Formula	Symmetry	Theory	Average volume per atom [A^3/atom]
monoclinic Al₃Cu₂CoTiScLi	Pm, #6	r2SCAN	14.5